First-principles data

When Dy₄VMn₃BeB₁₅ (space group Pm) is calculated with r2SCAN, the average volume per atom is 9.9 A^3/atom.
When PbSn₃O₈ (space group Immm) is calculated with r²SCAN+rVV10, the average volume per atom is 12.4 A^3/atom.
When CrVO₂(OH)₂ (space group C2/m) is calculated with r²SCAN+U+rVV10, the calculated minimum vertical gap between the valence and conduction bands is 1.48 eV.
When Pb₂AsS (space group R3̄m) is calculated with r²SCAN+rVV10, the a-axis plasma frequency is 5.23 eV, the ωp (E ∥ b) is 5.23 eV, the plasma frequency for light polarized along c is 4.90 eV and the free-carrier plasma frequency along the direction where it is highest is 5.23 eV.
When Sb₂S₅ (space group P2₁) is calculated with r²SCAN+rVV10, the formation enthalpy is -0.15 eV per atom.
When HgZnTe2 (space group I-42d) is calculated with HSE06+D3, the formation enthalpy is -0.36 eV per atom.
We ran r²SCAN+rVV10 on MgIn₃SnP₅ (space group P1) and found that its net magnetization is 0.00 Bohr magnetons per atom.
When NaCuO2 (space group Cmcm) (temperature: 300) is calculated with r²SCAN+U, the lattice thermal conductivity along the most conductive direction at 300 K (BTE, r2SCAN+U) is 32.86 W/(m·K), the κl,avg (300 K, isotopically pure, BTE, r²SCAN+U) is 14.98 W/(m·K), the Γ_4ph/Γ_total of heat-carrying phonons at 300 K (r2SCAN+U, BTE) is 13.9 %, the mean free path at which the normalized cumulative κph reaches 0.5 at 300 K in r²SCAN+U BTE calculations is 16.9 nm, the a-axis lattice thermal conductivity κ_lat at 300 K (r2SCAN+U, phonon BTE) is 32.86 W/(m·K) and the lattice thermal conductivity along the b axis at 300 K (BTE, r2SCAN+U) is 5.10 W/(m·K).